DFT results

r²SCAN predicts that an O atom (bonded to 4 Ga; 3.67 Å from the defect) at an O vacancy holding one H (charge -1; as H on metal; the missing O was bonded to 3 Ga; nearest metals Ga at 1.5 Å, Ga at 1.7 Å, Ga at 2.0 Å, Ga at 3.1 Å and Ga at 3.3 Å) in amorphous Ga2O3 (remark: not checked against measurements; a learned potential made the glass; metals trap two of the electrons; without the cell's charged background, about 0.2 eV higher per unit of positive charge; with the core hole its sign may differ) has an initial-state O 1s binding-energy shift (relative to its element's mean in the defect-free film) of 0.55 eV and an initial-state O 1s binding-energy shift (relative to the same atom without the defect) of 0.16 eV.
r²SCAN gives an O atom (neighbours Ga at 1.88 Å (which has 4 O), In at 2.07 Å (4 O), Zn at 2.09 Å (4 O), Ga at 2.11 Å (5 O); 2.47 Å from the defect) at an O vacancy (charge +2; the missing O was bonded to 2 In, 1 Ga and 1 Zn; nearest metals Ga at 2.1 Å, In at 2.3 Å, Zn at 2.6 Å, In at 3.1 Å and Zn at 3.3 Å) in amorphous phase of In-Ga-Zn-O with 1:2:1 cation stoichiometry (remark: not checked against measurements; a learned potential made the glass; without the cell's charged background, about 0.2 eV higher per unit of positive charge; with the core hole its sign may differ) an initial-state O 1s binding-energy shift (relative to its element's mean in the defect-free film) of 0.85 eV and an initial-state O 1s binding-energy shift (relative to the same atom without the defect) of 0.63 eV.
r²SCAN gives an O atom (bonded to 3 In and 1 Ga; 3.47 Å from the defect) at an O vacancy holding two H (charge +2; as one H on metal and a hydroxyl; the missing O was bonded to 4 In; nearest metals In at 2.2 Å, In at 2.2 Å, In at 2.2 Å, In at 2.7 Å and In at 3.8 Å) in amorphous indium gallium oxide with an atomic In:Ga ratio of 3:1 (remark: not checked against measurements; a learned potential made the glass; without the cell's charged background, about 0.2 eV higher per unit of positive charge; with the core hole its sign may differ) an initial-state O 1s binding-energy shift (relative to its element's mean in the defect-free film) of 0.33 eV and an initial-state O 1s binding-energy shift (relative to the same atom without the defect) of 0.10 eV.
r²SCAN predicts that an O atom (bonded to 2 Ga and 1 Zn; 2.71 Å from the defect) at an O vacancy (charge +2; the missing O was bonded to 2 Ga and 1 Zn; nearest metals Ga at 2.0 Å, Zn at 2.1 Å, Zn at 2.7 Å, Ga at 3.2 Å and Ga at 3.2 Å) in amorphous phase of In-Ga-Zn-O with 2:3:1 cation stoichiometry (remark: not checked against measurements; a learned potential made the glass; includes a lasting rearrangement of the glass; without the cell's charged background, about 0.2 eV higher per unit of positive charge; with the core hole its sign may differ) has an initial-state O 1s binding-energy shift (relative to its element's mean in the defect-free film) of 0.21 eV and an initial-state O 1s binding-energy shift (relative to the same atom without the defect) of 0.35 eV.
r²SCAN predicts that an O atom (bonded to 1 In and 2 Ga; 3.97 Å from the defect) at an O vacancy with one H 2.3 Å away (charge -1; as H on metal; the missing O was bonded to 1 In and 3 Ga; the metals nearest to the vacant site are Ga at 1.6 Å, Ga at 1.7 Å, Ga at 2.3 Å, In at 2.7 Å and Ga at 3.3 Å) in amorphous indium gallium oxide with an atomic In:Ga ratio of 1:2 (remark: not checked against measurements; a learned potential made the glass; metals trap two of the electrons, and in HSE06 such forms are almost never as stable as charge +1; without the cell's charged background, about 0.2 eV higher per unit of positive charge; with the core hole its sign may differ) has an initial-state O 1s binding-energy shift (relative to its element's mean in the defect-free film) of -1.13 eV and an initial-state O 1s binding-energy shift (relative to the same atom without the defect) of -0.27 eV.
r²SCAN gives an O atom (bonded to 2 In and 1 Ga; 3.14 Å from the defect) at interstitial H (charge +1; as a hydroxyl; nearest metals In at 2.5 Å, In at 2.6 Å, In at 2.8 Å, Ga at 2.8 Å and In at 3.1 Å) in amorphous indium gallium oxide with an atomic In:Ga ratio of 2:1 (remark: not checked against measurements; a learned potential made the glass; without the cell's charged background, about 0.2 eV higher per unit of positive charge; with the core hole its sign may differ) an initial-state O 1s binding-energy shift (relative to its element's mean in the defect-free film) of 0.58 eV and an initial-state O 1s binding-energy shift (relative to the same atom without the defect) of 0.14 eV.
r²SCAN predicts that an O atom (neighbours Ga at 1.84 Å (which has 4 O), Ga at 1.96 Å (5 O), In at 2.12 Å (5 O)) in amorphous indium gallium oxide with an atomic In:Ga ratio of 1:5 (quenched sample no. 7, free of defects) (remark: not checked against measurements; a learned potential made the glass) has an initial-state O 1s binding-energy shift (relative to its element's mean in the defect-free film) of -0.16 eV.
r²SCAN predicts that an O atom (bonded to 1 In and 2 Ga; 2.75 Å from the defect) at an O vacancy holding one H (charge +1; as H on metal; the missing O was bonded to 2 In and 2 Ga; nearest metals Ga at 1.8 Å, Ga at 2.1 Å, In at 2.5 Å, In at 2.6 Å and In at 3.6 Å) in amorphous phase of In-Ga-Zn-O with 3:2:1 cation stoichiometry (remark: not checked against measurements; a learned potential made the glass; without the cell's charged background, about 0.2 eV higher per unit of positive charge; with the core hole its sign may differ) has an initial-state O 1s binding-energy shift (relative to its element's mean in the defect-free film) of 0.27 eV and an initial-state O 1s binding-energy shift (relative to the same atom without the defect) of 0.12 eV.
r²SCAN gives an O atom (bonded to 3 Ga; 3.86 Å from the defect) (the lower in shift of 2 such) at an O vacancy (charge 0; the missing O was bonded to 3 Ga; nearest metals Ga at 1.5 Å, Ga at 1.7 Å, Ga at 2.9 Å, Ga at 3.0 Å and Zn at 3.5 Å) in amorphous gallium zinc oxide with an atomic Ga:Zn ratio of 5:1 (remark: not checked against measurements; a learned potential made the glass; with the core hole its sign may differ) an initial-state O 1s binding-energy shift (relative to its element's mean in the defect-free film) of -0.31 eV and an initial-state O 1s binding-energy shift (relative to the same atom without the defect) of -0.14 eV.
r²SCAN predicts that an O atom (bonded to 4 In; to 3 In without the defect; 3.62 Å from the defect) at interstitial H (charge -1; as H on metal; nearest metals In at 1.7 Å, In at 2.5 Å, In at 3.1 Å, In at 3.3 Å and In at 3.4 Å) in amorphous indium zinc oxide with an atomic In:Zn ratio of 5:1 (remark: not checked against measurements; a learned potential made the glass; usually not the lowest form at this charge; includes a lasting rearrangement of the glass; without the cell's charged background, about 0.2 eV higher per unit of positive charge; with the core hole its sign may differ) has an initial-state O 1s binding-energy shift (relative to its element's mean in the defect-free film) of -0.16 eV and an initial-state O 1s binding-energy shift (relative to the same atom without the defect) of -0.06 eV.
r²SCAN gives an O atom (bonded to 2 Ga and 1 Zn; 3.72 Å from the defect) at an O vacancy with one H 2.4 Å away (charge -1; as H on metal; the missing O was bonded to 1 Ga and 2 Zn; the metals nearest to the vacant site are Ga at 1.4 Å, Zn at 1.6 Å, Zn at 1.7 Å, Ga at 3.3 Å and Ga at 3.4 Å) in amorphous gallium zinc oxide with an atomic Ga:Zn ratio of 1:1 (remark: not checked against measurements; a learned potential made the glass; metals trap two of the electrons; without the cell's charged background, about 0.2 eV higher per unit of positive charge; with the core hole its sign may differ) an initial-state O 1s binding-energy shift (relative to its element's mean in the defect-free film) of 0.25 eV and an initial-state O 1s binding-energy shift (relative to the same atom without the defect) of 0.00 eV.
r²SCAN gives an O atom (bonded to 1 Ga and 3 Zn; 2.77 Å from the defect) at an O vacancy holding two H (charge 0; as two H on metals; the missing O was bonded to 1 Ga and 3 Zn; nearest metals Zn at 1.6 Å, Ga at 2.0 Å, Zn at 2.2 Å, Zn at 2.3 Å and Ga at 3.3 Å) in amorphous gallium zinc oxide with an atomic Ga:Zn ratio of 1:5 (remark: not checked against measurements; a learned potential made the glass; with the core hole its sign may differ) an initial-state O 1s binding-energy shift (relative to its element's mean in the defect-free film) of 0.21 eV and an initial-state O 1s binding-energy shift (relative to the same atom without the defect) of -0.10 eV.
r²SCAN predicts that an O atom (bonded to 3 In and 1 Ga; 2.59 Å from the defect) at an O vacancy with one H 3.6 Å away (charge -1; as H on metal; the missing O was bonded to 2 In and 1 Zn; the metals nearest to the vacant site are Zn at 1.4 Å, Ga at 1.5 Å, In at 2.4 Å, Zn at 2.9 Å and Zn at 3.5 Å) in amorphous InGaZnO₄ quenched at 3 K/ps (remark: not checked against measurements; a learned potential made the glass; metals trap two of the electrons, and in HSE06 such forms are almost never as stable as charge +1; without the cell's charged background, about 0.2 eV higher per unit of positive charge; with the core hole its sign may differ) has an initial-state O 1s binding-energy shift (relative to its element's mean in the defect-free film) of 0.07 eV and an initial-state O 1s binding-energy shift (relative to the same atom without the defect) of -0.24 eV.
r²SCAN gives an O atom (bonded to 2 Ga and 1 Zn; 3.01 Å from the defect) (the lower in shift of 2 such) at an O vacancy holding one H (charge +1; as H on metal; the missing O was bonded to 2 Ga and 1 Zn; nearest metals Ga at 1.7 Å, Zn at 3.0 Å, Ga at 3.0 Å, Ga at 3.2 Å and Ga at 3.5 Å) in amorphous gallium zinc oxide with an atomic Ga:Zn ratio of 2:1 (remark: not checked against measurements; a learned potential made the glass; includes a lasting rearrangement of the glass; without the cell's charged background, about 0.2 eV higher per unit of positive charge; with the core hole its sign may differ) an initial-state O 1s binding-energy shift (relative to its element's mean in the defect-free film) of 0.14 eV and an initial-state O 1s binding-energy shift (relative to the same atom without the defect) of 0.52 eV.
r²SCAN gives an O atom (bonded to 3 In and 1 Ga; 3.06 Å from the defect) at an O vacancy with one H 2.1 Å away (charge -1; as H on metal; the missing O was bonded to 2 In and 2 Zn; the metals nearest to the vacant site are In at 1.4 Å, Zn at 2.2 Å, Zn at 2.6 Å, Zn at 2.7 Å and In at 2.7 Å) in amorphous phase of In-Ga-Zn-O with 5:1:6 cation stoichiometry (remark: not checked against measurements; a learned potential made the glass; the structure isn't a minimum in HSE06; it may ionize in a larger cell; metals trap two of the electrons, and in HSE06 such forms are almost never as stable as charge +1; without the cell's charged background, about 0.2 eV higher per unit of positive charge; with the core hole its sign may differ) an initial-state O 1s binding-energy shift (relative to its element's mean in the defect-free film) of 0.09 eV and an initial-state O 1s binding-energy shift (relative to the same atom without the defect) of 0.01 eV.
r²SCAN gives an O atom (bonded to 1 In, 1 Ga and 2 Zn; 2.63 Å from the defect) at interstitial H (charge +1; as a hydroxyl; nearest metals Zn at 2.3 Å, Zn at 2.4 Å, Zn at 2.5 Å, Ga at 2.8 Å and Zn at 2.8 Å) in amorphous phase of In-Ga-Zn-O with 1:3:6 cation stoichiometry (remark: not checked against measurements; a learned potential made the glass; without the cell's charged background, about 0.2 eV higher per unit of positive charge; with the core hole its sign may differ) an initial-state O 1s binding-energy shift (relative to its element's mean in the defect-free film) of 0.27 eV and an initial-state O 1s binding-energy shift (relative to the same atom without the defect) of 0.12 eV.
r²SCAN predicts that an O atom (bonded to 1 Ga and 2 Zn; 3.19 Å from the defect) at an O vacancy holding two H (charge +2; as one H on metal and a hydroxyl; the missing O was bonded to 1 Ga and 3 Zn; nearest metals Ga at 1.7 Å, Zn at 2.1 Å, Zn at 2.3 Å, Zn at 2.9 Å and Ga at 3.4 Å) in amorphous gallium zinc oxide with an atomic Ga:Zn ratio of 1:2 (remark: not checked against measurements; a learned potential made the glass; without the cell's charged background, about 0.2 eV higher per unit of positive charge; with the core hole its sign may differ) has an initial-state O 1s binding-energy shift (relative to its element's mean in the defect-free film) of 0.71 eV and an initial-state O 1s binding-energy shift (relative to the same atom without the defect) of 0.45 eV.
r²SCAN gives an O atom (bonded to 1 In and 3 Zn; 3.51 Å from the defect) at interstitial H (charge -1; as a hydroxyl; nearest metals Zn at 2.5 Å, Zn at 2.6 Å, Zn at 2.6 Å, Zn at 2.7 Å and In at 2.7 Å) in amorphous indium zinc oxide with an atomic In:Zn ratio of 1:5 (remark: not checked against measurements; a learned potential made the glass; it may ionize in a larger cell; metals trap two of the electrons, and in HSE06 such forms are almost never as stable as charge +1; includes a lasting rearrangement of the glass; without the cell's charged background, about 0.2 eV higher per unit of positive charge; with the core hole its sign may differ) an initial-state O 1s binding-energy shift (relative to its element's mean in the defect-free film) of 0.01 eV and an initial-state O 1s binding-energy shift (relative to the same atom without the defect) of -0.01 eV.
r²SCAN predicts that an O atom (bonded to 1 In and 2 Zn; to 2 In and 2 Zn without the defect; 3.13 Å from the defect) at an O vacancy holding one H (charge -1; as H on metal; the missing O was bonded to 1 In and 2 Zn; nearest metals Zn at 1.8 Å, In at 2.4 Å, Zn at 2.4 Å, In at 3.4 Å and Zn at 3.7 Å) in amorphous indium zinc oxide with an atomic In:Zn ratio of 1:1 (remark: not checked against measurements; a learned potential made the glass; it may ionize in a larger cell; metals trap two of the electrons, and in HSE06 such forms are almost never as stable as charge +1; without the cell's charged background, about 0.2 eV higher per unit of positive charge; with the core hole its sign may differ) has an initial-state O 1s binding-energy shift (relative to its element's mean in the defect-free film) of 0.01 eV and an initial-state O 1s binding-energy shift (relative to the same atom without the defect) of -0.05 eV.
r²SCAN predicts that an O atom (bonded to 2 In, 1 Ga and 1 Zn; 2.99 Å from the defect) at an O vacancy holding one H (charge +1; as H on metal; the missing O was bonded to 1 Ga and 2 Zn; nearest metals Ga at 1.8 Å, Zn at 1.9 Å, Zn at 2.1 Å, Zn at 2.9 Å and Ga at 3.3 Å) in amorphous phase of In-Ga-Zn-O with 2:1:3 cation stoichiometry (remark: not checked against measurements; a learned potential made the glass; without the cell's charged background, about 0.2 eV higher per unit of positive charge; with the core hole its sign may differ) has an initial-state O 1s binding-energy shift (relative to its element's mean in the defect-free film) of 0.44 eV and an initial-state O 1s binding-energy shift (relative to the same atom without the defect) of 0.03 eV.
r²SCAN gives an O atom (neighbours Ga at 1.88 Å (which has 3 O), Zn at 1.92 Å (4 O), In at 2.09 Å (5 O); 2.92 Å from the defect) at an O vacancy (charge 0; the missing O was bonded to 3 Ga and 1 Zn; nearest metals Ga at 1.4 Å, Ga at 1.8 Å, Ga at 2.4 Å, Zn at 2.5 Å and Ga at 3.7 Å) in amorphous phase of In-Ga-Zn-O with 1:4:1 cation stoichiometry (remark: not checked against measurements; a learned potential made the glass; with the core hole its sign may differ) an initial-state O 1s binding-energy shift (relative to its element's mean in the defect-free film) of -0.27 eV and an initial-state O 1s binding-energy shift (relative to the same atom without the defect) of -0.34 eV.
r²SCAN gives an O atom (bonded to 2 In and 1 Zn; 2.82 Å from the defect) at an O vacancy (charge +2; the missing O was bonded to 3 In; nearest metals In at 2.2 Å, In at 2.5 Å, In at 3.1 Å, Ga at 3.5 Å and In at 3.5 Å) in amorphous phase of In-Ga-Zn-O with 3:1:1 cation stoichiometry (remark: not checked against measurements; a learned potential made the glass; without the cell's charged background, about 0.2 eV higher per unit of positive charge; with the core hole its sign may differ) an initial-state O 1s binding-energy shift (relative to its element's mean in the defect-free film) of -0.07 eV and an initial-state O 1s binding-energy shift (relative to the same atom without the defect) of 0.63 eV.
r²SCAN predicts that an O atom (bonded to 3 In and 1 Zn; 2.66 Å from the defect) at an O vacancy (charge 0; the missing O was bonded to 4 In; nearest metals In at 1.7 Å, In at 2.4 Å, In at 2.5 Å, In at 2.8 Å and Zn at 3.7 Å) in amorphous indium zinc oxide with an atomic In:Zn ratio of 2:1 (remark: not checked against measurements; a learned potential made the glass; includes a lasting rearrangement of the glass; with the core hole its sign may differ) has an initial-state O 1s binding-energy shift (relative to its element's mean in the defect-free film) of 0.35 eV and an initial-state O 1s binding-energy shift (relative to the same atom without the defect) of 0.59 eV.
r²SCAN predicts that an O atom (neighbours Zn at 1.88 Å (which has 4 O), In at 2.08 Å (6 O), Zn at 2.11 Å (5 O), In at 2.40 Å (6 O); 2.57 Å from the defect) at interstitial H (charge -1; as H on metal; nearest metals Zn at 1.8 Å, In at 1.9 Å, In at 2.9 Å, In at 3.3 Å and In at 3.4 Å) in amorphous phase of In-Ga-Zn-O with 10:1:1 cation stoichiometry (remark: not checked against measurements; a learned potential made the glass; the structure isn't a minimum in HSE06; usually not the lowest form at this charge; without the cell's charged background, about 0.2 eV higher per unit of positive charge; with the core hole its sign may differ) has an initial-state O 1s binding-energy shift (relative to its element's mean in the defect-free film) of -0.60 eV and an initial-state O 1s binding-energy shift (relative to the same atom without the defect) of -0.57 eV.
r²SCAN gives an O atom (bonded to 4 Zn; 3.89 Å from the defect) at interstitial H (charge -1; as H on metal; nearest metals Zn at 1.8 Å, Ga at 1.8 Å, Zn at 2.2 Å, Zn at 2.5 Å and Zn at 2.7 Å) in amorphous phase of In-Ga-Zn-O with 1:1:4 cation stoichiometry (remark: not checked against measurements; a learned potential made the glass; usually not the lowest form at this charge; without the cell's charged background, about 0.2 eV higher per unit of positive charge; with the core hole its sign may differ) an initial-state O 1s binding-energy shift (relative to its element's mean in the defect-free film) of 0.04 eV and an initial-state O 1s binding-energy shift (relative to the same atom without the defect) of -0.03 eV.
r²SCAN gives an O atom (bonded to 2 In and 1 Ga; 3.40 Å from the defect) at interstitial H (charge -1; as H on metal; nearest metals In at 1.8 Å, In at 2.2 Å, In at 2.5 Å, Ga at 3.0 Å and Ga at 3.2 Å) in amorphous In-Ga oxide (In:Ga = 1:1) (remark: not checked against measurements; a learned potential made the glass; usually not the lowest form at this charge; without the cell's charged background, about 0.2 eV higher per unit of positive charge; with the core hole its sign may differ) an initial-state O 1s binding-energy shift (relative to its element's mean in the defect-free film) of -0.07 eV and an initial-state O 1s binding-energy shift (relative to the same atom without the defect) of -0.03 eV.
r²SCAN predicts that an O atom (bonded to 1 In, 1 Ga and 2 Zn; 3.35 Å from the defect) at an O vacancy (charge +2; the missing O was bonded to 1 Ga and 3 Zn; nearest metals Zn at 2.2 Å, Zn at 2.3 Å, Zn at 2.3 Å, Ga at 2.7 Å and Zn at 3.2 Å) in amorphous In-Ga-Zn oxide (In:Ga:Zn = 1:1:2) (remark: not checked against measurements; a learned potential made the glass; without the cell's charged background, about 0.2 eV higher per unit of positive charge; with the core hole its sign may differ) has an initial-state O 1s binding-energy shift (relative to its element's mean in the defect-free film) of 0.80 eV and an initial-state O 1s binding-energy shift (relative to the same atom without the defect) of 0.32 eV.
r²SCAN gives an O atom (bonded to 4 In; 3.64 Å from the defect) at an O vacancy holding two H (charge +2; as one H on metal and a hydroxyl; the missing O was bonded to 1 In and 2 Zn; nearest metals Zn at 1.9 Å, Zn at 2.0 Å, In at 2.1 Å, In at 3.3 Å and Ga at 3.4 Å) in amorphous phase of In-Ga-Zn-O with 3:1:2 cation stoichiometry (remark: not checked against measurements; a learned potential made the glass; without the cell's charged background, about 0.2 eV higher per unit of positive charge; with the core hole its sign may differ) an initial-state O 1s binding-energy shift (relative to its element's mean in the defect-free film) of 0.01 eV and an initial-state O 1s binding-energy shift (relative to the same atom without the defect) of 0.21 eV.
r²SCAN gives an O atom (bonded to 2 Ga and 1 Zn; 3.46 Å from the defect) at interstitial H (charge +1; as a hydroxyl; nearest metals Zn at 2.5 Å, Zn at 2.5 Å, In at 2.6 Å, In at 2.7 Å and In at 2.8 Å) in amorphous phase of In-Ga-Zn-O with 1:3:2 cation stoichiometry (remark: not checked against measurements; a learned potential made the glass; without the cell's charged background, about 0.2 eV higher per unit of positive charge; with the core hole its sign may differ) an initial-state O 1s binding-energy shift (relative to its element's mean in the defect-free film) of 0.09 eV and an initial-state O 1s binding-energy shift (relative to the same atom without the defect) of 0.14 eV.
r²SCAN gives an O atom (bonded to 2 In and 2 Zn; 2.78 Å from the defect) at interstitial H (charge -1; as H on metal; nearest metals Zn at 1.8 Å, In at 2.0 Å, Zn at 2.8 Å, Zn at 3.0 Å and In at 3.0 Å) in amorphous indium zinc oxide with an atomic In:Zn ratio of 1:2 (remark: not checked against measurements; a learned potential made the glass; usually not the lowest form at this charge; without the cell's charged background, about 0.2 eV higher per unit of positive charge; with the core hole its sign may differ) an initial-state O 1s binding-energy shift (relative to its element's mean in the defect-free film) of -0.19 eV and an initial-state O 1s binding-energy shift (relative to the same atom without the defect) of -0.18 eV.